Computed values

Compound & Space group & System & Theory & Remark & Result \\
\hline
corundum-type Ga$_{2}$O$_{3}$ & - & Rh-on-Ga substitution & r²SCAN & - & minimum Rh–O interatomic distance in charge state 0 2.04 angstrom; off-center distance of the Rh dopant, charge state 0 0.14 angstrom \\
ferroelectric LiNbO$_{3}$ & - & Rh-on-Nb substitution & DD-RSH-CAM & this charge state isn't settled & minimum Rh–O interatomic distance in charge state +4 1.77 angstrom; off-center distance of the Rh dopant, charge state +4 0.62 angstrom \\
zircon-type HfSiO$_{4}$ & - & Rh-on-Si substitution & DD-RSH-CAM & - & minimum Rh–O interatomic distance in charge state -1 1.87 angstrom; off-center distance of the Rh dopant, charge state -1 0.29 angstrom; minimum Rh–O interatomic distance in charge state -2 1.91 angstrom; off-center distance of the Rh dopant, charge state -2 0.57 angstrom; minimum Rh–O interatomic distance in charge state -3 1.98 angstrom; off-center distance of the Rh dopant, charge state -3 0.74 angstrom \\
HfZrO$_{4}$ & Cmmm, No. 65 & Rh-on-Zr substitution & HSE & - & minimum Rh–O interatomic distance in charge state +2 1.90 angstrom; off-center distance of the Rh dopant, charge state +2 0.00 angstrom; minimum Rh–O interatomic distance in charge state +1 1.93 angstrom; off-center distance of the Rh dopant, charge state +1 0.00 angstrom; minimum Rh–O interatomic distance in charge state 0 1.99 angstrom; off-center distance of the Rh dopant, charge state 0 0.00 angstrom \\
ZrSiO4 & I41/amd & Rh on Si's site & DD-RSH-CAM & - & minimum Rh–O interatomic distance in charge state -4 1.97 angstrom; off-center distance of the Rh dopant, charge state -4 0.83 angstrom; minimum Rh–O interatomic distance in charge state -5 1.97 angstrom; off-center distance of the Rh dopant, charge state -5 0.90 angstrom \\